crystal, functional, remark, result
TiAlN2 (001) [rock salt (100)] on a Ca4Bi2O (001) substrate, r2SCAN+rVV10, this method failed a lab check: work of separation, work per unit area to separate the interface into two free surfaces 0.828 J/m2
"I4/mmm TiH2(101) on Fm-3m Cu(111), fit 2", r2SCAN+rVV10, -, work per unit area to separate the interface into two free surfaces 2.38 J/m2; shortest interfacial contact distance 1.71 Å; junction contact potential -0.891 eV
TiSe2 (0001) on a CuInS2 (101) substrate, r2SCAN+rVV10, this method failed a lab check: work of separation, work per unit area to separate the interface into two free surfaces 0.274 J/m2
"LaMg3 (100) on a hexagonal BN (0001) substrate, fit 2", r2SCAN+rVV10, this method failed a lab check: work of separation, work per unit area to separate the interface into two free surfaces 0.307 J/m2
PdS2 (001) on an Ag2SO4 (011) substrate, r2SCAN+rVV10, -, work per unit area to separate the interface into two free surfaces 0.532 J/m2; shortest interfacial contact distance 2.55 Å; interface dipole potential -0.726 eV
I41/amd Mo2N(001) on Im-3m Mo(100), r2SCAN+rVV10, -, work per unit area to separate the interface into two free surfaces 6.20 J/m2; shortest interfacial contact distance 2.01 Å; junction contact potential -0.507 eV
"P4/mcc NbTe4(100) on P63/mmc MoS2(0001), fit 2", r2SCAN+rVV10, this method failed a lab check: work of separation, work per unit area to separate the interface into two free surfaces 0.264 J/m2
ZnSnP2 (110) on an orthorhombic BaTiO3 (010) substrate, r2SCAN+rVV10, -, work per unit area to separate the interface into two free surfaces 1.14 J/m2; shortest interfacial contact distance 2.08 Å; interface dipole potential 1.84 eV
tetragonal HfO2 (001) on a TeO3 (01-12) substrate, r2SCAN+rVV10, -, work per unit area to separate the interface into two free surfaces 2.78 J/m2; shortest interfacial contact distance 1.90 Å; interface dipole potential -0.948 eV
I41/amd BaCu2O2(001) on Fd-3m Ge(100), r2SCAN+rVV10, -, work per unit area to separate the interface into two free surfaces 1.55 J/m2; shortest interfacial contact distance 1.88 Å; interface dipole potential -2.07 eV
P63/mmc Re(0001) on Im-3m Fe(110), r2SCAN+rVV10, -, work per unit area to separate the interface into two free surfaces 5.12 J/m2; shortest interfacial contact distance 2.43 Å; junction contact potential -0.114 eV
P-3m1 TiTe2(0001) on F-43m BeTe(110), r2SCAN+rVV10, this method failed a lab check: work of separation, work per unit area to separate the interface into two free surfaces 0.221 J/m2
PrHg (110) on a Dy2O3 (110) substrate, r2SCAN+rVV10, this method failed a lab check: work of separation, work per unit area to separate the interface into two free surfaces 2.01 J/m2
RbSmS2 (10-14) on a SiO2 (100) (I-42d) substrate, r2SCAN+rVV10, -, work per unit area to separate the interface into two free surfaces 0.598 J/m2; shortest interfacial contact distance 2.12 Å; interface dipole potential -2.11 eV
ZnTe (100) on a BiOCl (001) substrate, r2SCAN+rVV10, -, work per unit area to separate the interface into two free surfaces 0.200 J/m2; shortest interfacial contact distance 3.23 Å; interface dipole potential 0.177 eV
I41/amd Sn(100) on P42/mnm RuO2(100), r2SCAN+rVV10, -, work per unit area to separate the interface into two free surfaces 1.29 J/m2; shortest interfacial contact distance 2.09 Å; junction contact potential -1.68 eV
AgCoO2 (0001) on a SrGeTeO6 (0001) substrate, r2SCAN+rVV10, -, work per unit area to separate the interface into two free surfaces 2.15 J/m2; shortest interfacial contact distance 2.08 Å; interface dipole potential 3.33 eV
SiTe2 (01-11) on a Sr3SnO (110) substrate, r2SCAN+rVV10, -, work per unit area to separate the interface into two free surfaces 1.13 J/m2; shortest interfacial contact distance 2.97 Å; junction contact potential 2.94 eV
MnPt (110) on an YCuS2 (101) substrate, r2SCAN+rVV10, this method failed a lab check: work of separation, work per unit area to separate the interface into two free surfaces 1.66 J/m2
W5Si3 (100) on a PbSe (100) substrate, r2SCAN+rVV10, this method failed a lab check: work of separation, work per unit area to separate the interface into two free surfaces 1.49 J/m2
"ZnSnP2 (110) on a NaCl (110) substrate, fit 2", r2SCAN+rVV10, -, work per unit area to separate the interface into two free surfaces 0.698 J/m2; shortest interfacial contact distance 2.65 Å; interface dipole potential 1.36 eV
NaCl (110) on a Sb2AsS2 (20-1) substrate, r2SCAN+rVV10, -, work per unit area to separate the interface into two free surfaces 0.400 J/m2; shortest interfacial contact distance 2.94 Å; interface dipole potential 0.0226 eV
F-43m SiGe(110) on P63/mmc LiO(11-20), r2SCAN+rVV10, -, work per unit area to separate the interface into two free surfaces 3.17 J/m2; shortest interfacial contact distance 1.66 Å; interface dipole potential 2.47 eV
SrNbO3 (010) on a Th (100) substrate, r2SCAN+rVV10, -, work per unit area to separate the interface into two free surfaces 2.22 J/m2; shortest interfacial contact distance 2.45 Å; junction contact potential -1.59 eV
Fm-3m Al(111) on P4/nmm Ta2Se(001), r2SCAN+rVV10, -, work per unit area to separate the interface into two free surfaces 0.578 J/m2; shortest interfacial contact distance 2.90 Å; junction contact potential 0.351 eV
"YSe (100) on an Au (100) substrate, fit 2", r2SCAN+rVV10, -, work per unit area to separate the interface into two free surfaces 1.95 J/m2; shortest interfacial contact distance 2.78 Å; junction contact potential -2.51 eV
"Fm-3m Al(111) on Pm-3m YZn(111), fit 2", r2SCAN+rVV10, -, work per unit area to separate the interface into two free surfaces 2.27 J/m2; shortest interfacial contact distance 2.55 Å; junction contact potential 0.296 eV
Zr5Al3C (10-10) on a ZnGa2O4 (110) substrate, r2SCAN+rVV10, this method failed a lab check: work of separation, work per unit area to separate the interface into two free surfaces 2.86 J/m2
Al (100) on an InGaSb2 (001) [zincblende (100)] substrate, r2SCAN+rVV10, this method failed a lab check: work of separation, work per unit area to separate the interface into two free surfaces 0.909 J/m2
TmIn3 (100) on a Ru (0001) substrate, r2SCAN+rVV10, -, work per unit area to separate the interface into two free surfaces 3.51 J/m2; shortest interfacial contact distance 2.68 Å; junction contact potential -1.52 eV
ScAl3 (100) on a tetragonal YSi2 (001) substrate, r2SCAN+rVV10, -, work per unit area to separate the interface into two free surfaces 2.81 J/m2; shortest interfacial contact distance 2.57 Å; junction contact potential -0.888 eV
Al (111) on a TaO2 (100) substrate, r2SCAN+rVV10, -, work per unit area to separate the interface into two free surfaces 1.40 J/m2; shortest interfacial contact distance 1.81 Å; junction contact potential -0.157 eV